Computed values

DFT (PBEsol) predicts that a nickel interstitial defect (Ni_i) in gallium arsenide (charge-neutral) (remark: rough, as an atom is too loosely held to be harmonic) has a Ni self-force constant along the softest principal axis of 1.1 eV/Å², a middle eigenvalue of the on-site force-constant matrix of Ni of 4.8 eV/Å² and an on-site force constant of Ni along the stiffest direction of 4.8 eV/Å². hybrid DFT (HSE06) predicts that interstitial Ni in 3C-SiC (F-43m) (neutral) has an onsite force constant Φii of the nickel atom along any direction of 13.8 eV/Å². hybrid DFT (HSE06) predicts that substitutional nickel (Ni_C) in cubic diamond (carbon) (q = -1, spin state 2S = 3) (remark: its small supercell probably lowers the symmetry; from a small supercell, whose images affect the defect strongly) has a Ni self-force constant along the softest principal axis of 37.8 eV/Å², a middle eigenvalue of the on-site force-constant matrix of Ni of 38.0 eV/Å² and an on-site force constant of Ni along the stiffest direction of 38.0 eV/Å². hybrid DFT (HSE06) predicts that Ni on Al's site in alpha-Al2O3 (R-3c) (charge +1) has a Ni self-force constant along the softest principal axis of 36.9 eV/Å², a middle eigenvalue of the on-site force-constant matrix of Ni of 38.5 eV/Å² and an on-site force constant of Ni along the stiffest direction of 38.5 eV/Å². DFT (PBEsol) predicts that a substitutional nickel impurity at the boron site (Ni_B) in c-boron arsenide (q = -1, spin state 2S = 2) (remark: from a small supercell, whose images affect the defect strongly; sensitive to a small gap between the defect's levels) has a Ni self-force constant along the softest principal axis of 13.9 eV/Å², a middle eigenvalue of the on-site force-constant matrix of Ni of 13.9 eV/Å² and an on-site force constant of Ni along the stiffest direction of 18.9 eV/Å². hybrid DFT (HSE06) gives a nickel interstitial defect (Ni_i) in aluminum arsenide (charge-neutral) (remark: rough, as an atom is too loosely held to be harmonic) a Ni self-force constant along the softest principal axis of 1.4 eV/Å², a middle eigenvalue of the on-site force-constant matrix of Ni of 5.6 eV/Å² and an on-site force constant of Ni along the stiffest direction of 5.6 eV/Å². DFT (PBEsol) predicts that a substitutional nickel impurity at the zinc site (Ni_Zn) in zinc oxide (q = +1, spin state 2S = 3) has a Ni self-force constant along the softest principal axis of 13.7 eV/Å², a middle eigenvalue of the on-site force-constant matrix of Ni of 14.1 eV/Å² and an on-site force constant of Ni along the stiffest direction of 14.1 eV/Å². DFT (r2SCAN) gives a substitutional nickel impurity at the germanium site (Ni_Ge) in zinc-blende Ge0.5Si0.5 (ordered structure, neutral charge state) (remark: rough, as its electronic state depends on the k-points) a Ni self-force constant along the softest principal axis of 10.1 eV/Å², a middle eigenvalue of the on-site force-constant matrix of Ni of 10.1 eV/Å² and an on-site force constant of Ni along the stiffest direction of 16.0 eV/Å². DFT (r2SCAN) gives a substitutional nickel impurity at the aluminum site (Ni_Al) in aluminum nitride (charge-neutral, N↑ − N↓ = 3) a Ni self-force constant along the softest principal axis of 14.6 eV/Å², a middle eigenvalue of the on-site force-constant matrix of Ni of 15.9 eV/Å² and an on-site force constant of Ni along the stiffest direction of 15.9 eV/Å².